B1WC run on Cs2Hg3Se4 (space group C2/m) finished: calculated max. energy gap near E_F = 2.129 eV, calculated E_gap (HOMO-LUMO) = 2.129 eV; vs observed: Cs2Hg3Se4 (Ibam): band gap = 2.6 eV